## In2CrTe4 [P-3m1, trigonal]
r2SCAN+rVV10 results
exfoliation energy: 16.2 meV/Å²
exfoliation energy: 37 meV/atom
layer states at Fermi level: 0.22 per eV per atom
layer work function: 3.93 eV

## cubic yttrium oxide, H–N complex (H_i–N_O)
DFT-r2SCAN results
transition level above valence band (+4/+3): 0.23 eV
transition level above valence band (+3/0): 0.41 eV
transition level above valence band (0/-2): 3.71 eV

## CeMgNi4 [F-43m], neutral Ni vacancy, Ni-rich
DFT-r2SCAN results
unrelaxed formation energy: 1.89 eV
change of net moment: 0.0 μB

## BaSr3F8 [Pm-3m], F vacancy, in the growth that favours it most
r2SCAN with HSE06 band edges results
formation energy with Fermi level at valence band top (charge +1): -6.31 eV
formation energy with Fermi level at valence band top (charge 0): 0.57 eV
formation energy with Fermi level at valence band top (charge -1): 8.81 eV

## V2AlC [R3m], (01-12) surface, ending in Al over V
DFT-r2SCAN results
work function: 4.3 eV

## zinc-blende ZnTe, Te-vacancy-assisted migration of Te-site Cl, charge state +1
RPA+ on HSE06's orbitals results
remark: this method missed its lab check
migration barrier (in all three dimensions): 2.09 eV

## lanthanum disulfide (LaS2) [Pnma, orthorhombic], (100) slab, terminated by S over LaS, from the bulk band edges
DFT-r2SCAN results
ionization energy: 5.3 eV

## CaAuZnSi2 [I-4m2], (112) surface, ending in Si over CaAuZn
DFT-r2SCAN results
tensile surface stress averaged over directions: 1.6 N/m

## ordered Cd0.75Zn0.25Te [P-43m, cubic], Al at the Zn position, under the most favorable growth conditions for the defect
r2SCAN+rVV10 with HSE06 band edges results
formation energy with Fermi level in mid gap: -0.10 eV

## ScTaO4 [Pnc2], (010) surface, ending in O over O and ScTa
DFT-r2SCAN results
surface energy: 1.9 J/m2

## PdGeSeS2 [C2/m, monoclinic], N at the Se position
r2SCAN+rVV10 with HSE06 band edges results
unpaired electrons (charge +1): 0.00
unpaired electrons (charge 0): 1
unpaired electrons (charge -1): 0.00

## ordered W0.75Mo0.25(101) surface [Immm, orthorhombic], terminated by half a plane of Mo over W
DFT-r2SCAN results
outer atoms move out from slab middle (Mo): -0.18 Å

## ordered BaHf0.75Ti0.25O3(100) surface [Amm2, orthorhombic], terminated by BaO over TiO2 and, on the other side, terminated by HfO2 over BaO, HfO2, BaO and HfO2
DFT-r2SCAN results
mean surface energy: 1.16 J/m²
filled surface states above valence top: 0.80 eV
mean tensile surface stress averaged over directions: 2.0 N/m

## BiGaSe [P3m1]
r2SCAN+rVV10 results
exfoliation energy: 21.2 meV/Å²
exfoliation energy: 80 meV/atom
layer states at Fermi level: 0.15 per eV per atom
layer step in vacuum level: 0.92 eV
layer thickness between outermost nuclei: 3.93 Å

## Mg2Ru5B4 [Pbam], Mg and Ru on each other's sites, charge: 0
DFT-r2SCAN results
energy to exchange two nearby atoms: 2.53 eV

## magnesium telluride (MgTe) [F-43m, cubic], (110) slab, terminated by MgTe over MgTe, from the bulk band edges
DFT-HSE06 results
electron affinity: 3.0 eV